{"formula": "Ge2Bi3SbTe8", "sg": "Cm", "xc": "SCAN+rVV10", "remark": "doubtful: it includes the strain energy of another functional's geometry", "ΔE_mix vs. R3m GeSb2Te4 and R3m GeBi2Te4 [meV atom⁻¹]": 0.856}